Calculated properties

In2Te2S in Imm2 by r2SCAN+rVV10 -> density ρ 5.25 g/cc, decomposition energy ΔE_d (compound minus competing phases) 45 meV/atom, cohesive energy 3.17 eV atom⁻¹
Al2MgGeN4 in I-42m by DFT (r2SCAN) -> density ρ 3.89 g/cc, decomposition energy ΔE_d (compound minus competing phases) 38 meV/atom, cohesive energy 5.14 eV atom⁻¹
CaLiSb in Pnma by DFT (r2SCAN) -> density ρ 3.80 g/cc, decomposition energy ΔE_d (compound minus competing phases) -85 meV/atom, cohesive energy 3.18 eV atom⁻¹
magnesium cyanamide in I-42d by DFT (r2SCAN) -> density ρ 1.94 g/cc, decomposition energy ΔE_d (compound minus competing phases) 94 meV/atom, cohesive energy 5.39 eV atom⁻¹
Mn3Nb6O11 in P-3m1 by DFT (r2SCAN) -> density ρ 6.13 g/cc, decomposition energy ΔE_d (compound minus competing phases) -37 meV/atom, cohesive energy 6.35 eV atom⁻¹
rhombohedral LaFeO3 in R-3c by r2SCAN+U -> density ρ 6.63 g/cc, decomposition energy ΔE_d (compound minus competing phases) 6 meV/atom [measured: LaFeO3 (orthorhombic, Pnma): density = 6.63 g/cm³]
Bi2SnIn2 in C2/m, no spin by r2SCAN+rVV10 -> density ρ 8.59 g/cc, cohesive energy 2.71 eV atom⁻¹, density of states at the Fermi level 0.434 per eV per atom
Fe7Ni3 in P4/mmm by DFT (r2SCAN) -> density ρ 8.21 g/cc, decomposition energy ΔE_d (compound minus competing phases) 36 meV/atom, cohesive energy 4.70 eV atom⁻¹, density of states at the Fermi level 0.71 per eV per atom
DyCr2Si2C in P4/mmm by DFT (r2SCAN) -> density ρ 6.70 g/cc, density of states at the Fermi level 0.43 per eV per atom
CuSi2P3 in Cc by DFT (r2SCAN) -> density ρ 3.30 g/cc, decomposition energy ΔE_d (compound minus competing phases) -100 meV/atom, cohesive energy 4.17 eV atom⁻¹
PrEr3S6 in P21/m by hybrid DFT (HSE06) -> density ρ 5.97 g/cc, decomposition energy ΔE_d (compound minus competing phases) -9 meV/atom
PbY4N3 in P63/mmc by DFT (r2SCAN) -> density ρ 7.03 g/cc, decomposition energy ΔE_d (compound minus competing phases) 17 meV/atom, cohesive energy 5.83 eV atom⁻¹, density of states at the Fermi level 0.16 per eV per atom
Cs2S3 in Cmc21 by DFT (r2SCAN) -> density ρ 3.42 g/cc, decomposition energy ΔE_d (compound minus competing phases) -32 meV/atom, cohesive energy 3.03 eV atom⁻¹ [measured: density = 3.47 g/cm³]
TiZrC in Pmmn by DFT (r2SCAN) -> density ρ 5.47 g/cc, decomposition energy ΔE_d (compound minus competing phases) 112 meV/atom, cohesive energy 6.63 eV atom⁻¹, density of states at the Fermi level 0.35 per eV per atom
Ca6Si6O19H2 xonotlite in P-1 by DFT (r2SCAN) -> density ρ 2.69 g/cc, decomposition energy ΔE_d (compound minus competing phases) 4 meV/atom, cohesive energy 6.07 eV atom⁻¹ [measured: Ca6Si6O19H2 (xonotlite): density = 2.7 g/cm³ (specific gravity of mineral)]
Mn4LaSi2 in Cmmm, no spin by DFT (r2SCAN) -> density ρ 6.70 g/cc, cohesive energy 3.91 eV atom⁻¹, density of states at the Fermi level 0.681 per eV per atom
AsTe5 in P-3m1 by r2SCAN+rVV10 -> density ρ 6.65 g/cc, decomposition energy ΔE_d (compound minus competing phases) 79 meV/atom, cohesive energy 2.50 eV atom⁻¹, density of states at the Fermi level 0.54 per eV per atom
La5Sn2O12 in C2/m by DFT (r2SCAN) -> density ρ 6.19 g/cc, decomposition energy ΔE_d (compound minus competing phases) 63 meV/atom, cohesive energy 6.19 eV atom⁻¹, density of states at the Fermi level 0.51 per eV per atom
wurtzite zinc telluride by DFT (r2SCAN) -> density ρ 5.61 g/cc, decomposition energy ΔE_d (compound minus competing phases) 6 meV/atom, cohesive energy 2.43 eV atom⁻¹ [measured: ZnTe (F-43m): density = 5.54 g/cm³ (286 K), cohesive energy = 109 kcal/mol]
AlGaTm in P-62m, no spin by DFT (r2SCAN) -> density ρ 7.48 g/cc, density of states at the Fermi level 0.495 per eV per atom
In2BeS4 in I-42m by DFT (r2SCAN) -> density ρ 3.81 g/cc, decomposition energy ΔE_d (compound minus competing phases) 19 meV/atom, cohesive energy 3.79 eV atom⁻¹
montroydite (mercury oxide) in Pnma by DFT (r2SCAN) -> density ρ 10.74 g/cc, decomposition energy ΔE_d (compound minus competing phases) -389 meV/atom, cohesive energy 2.05 eV atom⁻¹ [measured: density = 11.1 g/cm³ (montroydite), cohesive energy = 401.32 kJ/mol (298 K)]
Al2ZnGeN4 in I-42m by DFT (r2SCAN) -> density ρ 4.74 g/cc, decomposition energy ΔE_d (compound minus competing phases) 9 meV/atom, cohesive energy 4.94 eV atom⁻¹
MoBi6O12 in R-3 by DFT (r2SCAN) -> density ρ 8.75 g/cc, decomposition energy ΔE_d (compound minus competing phases) 31 meV/atom, cohesive energy 4.29 eV atom⁻¹
SrCd2P2 in P-3m1 by DFT (r2SCAN) -> density ρ 5.18 g/cc, decomposition energy ΔE_d (compound minus competing phases) -92 meV/atom, cohesive energy 2.89 eV atom⁻¹
Y2Ga2SnGe2O12 in P-1, no spin by r2SCAN+U+rVV10 -> density ρ 5.15 g/cc
CrIn3O6 in Ia-3 by DFT (r2SCAN) -> density ρ 6.66 g/cc, decomposition energy ΔE_d (compound minus competing phases) 37 meV/atom, cohesive energy 4.73 eV atom⁻¹
Sr2ZnMoO6 in Fm-3m, no spin by DFT (r2SCAN) -> density ρ 5.77 g/cc, cohesive energy 5.36 eV atom⁻¹
ZrNiZn4 in Cmcm by DFT (r2SCAN) -> density ρ 7.59 g/cc, decomposition energy ΔE_d (compound minus competing phases) 60 meV/atom, cohesive energy 2.95 eV atom⁻¹, density of states at the Fermi level 0.45 per eV per atom
GaNiTm in Pnma by DFT (r2SCAN) -> density ρ 9.66 g/cc, decomposition energy ΔE_d (compound minus competing phases) -36 meV/atom, density of states at the Fermi level 0.54 per eV per atom
Gd4NaS5 in Immm by DFT (r2SCAN) -> density ρ 6.12 g/cc, decomposition energy ΔE_d (compound minus competing phases) -5 meV/atom, cohesive energy 5.40 eV atom⁻¹, density of states at the Fermi level 0.30 per eV per atom
BeLiBO3 in P-1 by DFT (r2SCAN) -> density ρ 2.46 g/cc, decomposition energy ΔE_d (compound minus competing phases) 10 meV/atom, cohesive energy 6.04 eV atom⁻¹